First-principles data

tetragonal Rb₂CdSnTe₄ [#121] by HSE06 → calculated smallest direct band-gap energy Eg,dir 1.88 eV, calculated band gap in the presence of spin-orbit coupling 1.35 eV
orthorhombic Y₃AlO₆ [#36], Seᵢ by r²SCAN, against HSE06's band edges → donor transition level below the conduction band minimum 3.84 eV, acceptor CTL w.r.t. VBM 3.70 eV, depth of the defect's deepest level from the nearer band edge 2.37 eV
Sc3Sb2S [P-3m1] by r²SCAN → volume per atom 22.7 Å³/atom
monoclinic Ca₇SnGe₁₆O₄₀ [#5] by HSE06 → volume per atom 11.5 Å³/atom